First-principles data

DFT-HSE06 run on Ga3B2NP4 (R3m, rhombohedral), +6.75% [0001]/[11-20] shear strain finished: computed band gap = 0.47 eV
DFT-PBEsol run on Ba3ZrPb2O9 (P4/mmm, tetragonal) finished: formation energy = -2.29 eV per atom